hydroxylated (101) face of α-cristobalite SiO2 with 4.9 OH nm⁻² present as single silanols, band of the skeletal bend at C bonded to O and Ru (mixed with the skeletal bend at Ru bonded to six C and O; bend of OH bonded to Ru and Si; the 3rd highest in wavenumber of 3 such; one mode per cell) at the reacting site after the step Ru(chd)(CO)3 → Ru(chd)(CO)2* + CO (chd = 1,3-cyclohexadiene), computational cell 1.6 nm² in area | r²SCAN+rVV10 (remark: the product may have lower forms; less sure, as it couples to atoms that were held) | share of the named motion in the band: 39 %